{"formula": "B-for-Si substitution at the (110) twin interface in MnP-type NiSi", "case": "one solute atom per 0.68 nm²", "xc": "RPBE", "remark": "not checked against measurements", "min E_seg vs. substitutional solute in bulk NiSi (E_seg < 0: segregation favored) [eV]": -0.33}